Calculated properties

a shorted capacitor of polar (Pca21) Hf0.5Zr0.5O2 (001) between Pd(110) electrodes, 8 cation planes thick, ordered alloy, fcc Pd strained to fit the film, abrupt single-domain model, polarization counted from cubic fluorite, polarized from bottom to top, with one O moved from the film's outermost layer into the electrode at the top interface, one per 79 Å², neutral cell by r2SCAN+rVV10 (remark: not checked against measurements; an electrode reconstructed; the defect may be spread over several sites) → net electrons gained by the bottom electrode's host atoms from the defect (QTAIM) 0.09, number of electrons donated by the defect to the top electrode's own atoms (Bader analysis) -0.19, Bader charge, displaced O atom -0.84 e, distance the moved O sits past the electrode's first metal plane 0.88 angstrom
short-circuited Pt(111)/Hf0.5Zr0.5O2(111)/Pt(111) capacitor with the film in the ferroelectric Pca2_1 phase, 6 cation planes thick, ordered alloy, fcc Pt strained to fit the film, abrupt single-domain model, polarization counted from cubic fluorite, polarized from bottom to top, with one O vacancy just above cation plane 1 from the bottom (by its place in the cubic fluorite), on a site that is threefold in the bulk, one per 45 Å², neutral cell by r2SCAN+rVV10 (remark: not checked against measurements; an electrode reconstructed; the vacancy moved to another sort of site, and these values are for that one) → net electrons gained by the bottom electrode's host atoms from the defect (QTAIM) 0.96, number of electrons donated by the defect to the top electrode's own atoms (Bader analysis) 0.00